Simulation summary

When the recoil ejection of OH from the surface of hydroxylated MgO(111), with 13.1 bridging OH per nm² (kick along the outward normal to the group OH as a whole, which has 3 O-Mg bonds to the surface and whose O lies 0.96 Å below the highest atom, 0.91 nm² cell at 0 K) is calculated with r²SCAN+rVV10 on r²SCAN geometries (remark: not checked against measurements), the unrelaxed removal energy of neutral OH (all atoms fixed) is 6.08 eV.
When the complex formed by a substitutional Al impurity at the Zn site and a substitutional Sn impurity at the Zn site in wurtzite ZnO in P63mc (charge +1, Cs symmetry, atom: the defect's Al, with 4 O as neighbours) is calculated with r²SCAN (remark: the structure may be metastable in r2SCAN), the single-atom spring constant k_max along the stiffest direction with all other atoms clamped is 26.9 eV/Å², the second-largest eigenvalue of the single-atom Hessian (all other atoms frozen) is 25.8 eV/Å² and the self-force constant along the softest principal axis with the rest of the lattice frozen is 24.0 eV/Å².
When Ti substituting for Al at the coincidence interface of NiAl(110) with bcc Ta(110) (substituting on the most compressed Al site, one solute atom per 0.70 nm², matched at 2:3 surface cells, rotated by 0°, Ta strained by 0.1% and 0.1%) is calculated with r²SCAN (remark: not checked against measurements; an idealized interface, with no sites tried inside the Ta), the solute binding energy relative to a substitutional site in bulk NiAl, negative if bound is -0.10 eV.
When the aqueous conversion of [Zr(C4H3O6)(OH)2(H2O)2]⁻ (distorted pentagonal bipyramidal, singlet, ligand bound by 1 alcohol O, 1 alcohol OH and 1 carboxyl O, protonated at coordinated alcohol O) to [Zr(C4H4O6)(OH)3]⁻ (octahedral, singlet, ligand bound by 1 alcohol OH and 2 carboxyl O, protonated at alcohol O and coordinated alcohol O) (balanced by liquid water; ligand, in any protonation state: L-tartrate) is calculated with ωB97M-V/SMD//B3LYP-D4 with no outer waters (remark: not checked against measurements), the ΔG⦵ at 25 °C is -21.4 kJ mol⁻¹.
We ran PBEsol on the band of the bend of OH bonded to Si and Zr (mixed with the Si-O stretch of OH bonded to Si; one mode per cell) at the reacting site before the step Zr-O-H* + Hf(NMe2)4 → Zr-O-Hf(NMe2)3* + HNMe2 (earlier: ZrCl4 binds at O-H and loses Cl as HCl, then H2O replaces the grafted group's Cl with OH, releasing HCl (three times)) on α-cristobalite SiO2(101) surface with 4.9 single silanol groups per nm² (1.6 nm² per periodic cell) (remark: such values missed their lab check in r2SCAN+rVV10) and found that its wave number (harmonic) is 943 cm^-1.
When the V_Ta–B complex in TaSi2 in P6222 (B in 4-fold Si coordination) is calculated with RPBE on rescaled r²SCAN geometries (remark: not checked against measurements), the vacancy trapping energy of interstitial boron neglecting zero-point energy (positive when trapping is favorable) is 0.60 eV and the zero-point-corrected vacancy binding energy E_bind of interstitial B (ZPE from r2SCAN, positive when binding is favorable) is 0.60 eV.
When the reaction H2O → OH* + H* (dissociative adsorption) on bare TiN(100) (1.16 nm² cell) is calculated with rev-vdW-DF2//r²SCAN+rVV10 (remark: not checked against measurements; its electronic state is in doubt), the pre-reaction adsorption energy, negative when bound is -0.61 eV and the reaction energy from separated reactants to product is -0.40 eV.
We ran RPBE on rescaled r²SCAN geometries on a free-standing 0.78 nm thick (10-11) film of NbSi2 in P6222 (20 atomic layers, both faces Si-terminated and cut 0.67 Å above the next Si layer) (remark: partly reconstructed from the ideal cut) and found that its DOS at E_F is 0.290 states/(eV atom).